DFT results

Task: estimate the r2SCAN+D3(BJ) result for a two-dimensional crystal of Bi<sub>2</sub>Sb<sub>2</sub>SeTe<sub>5</sub> (space group Pm) (3-layer-thick film) (remark: doubtful).
Answer: ionisation energy 5.15 eV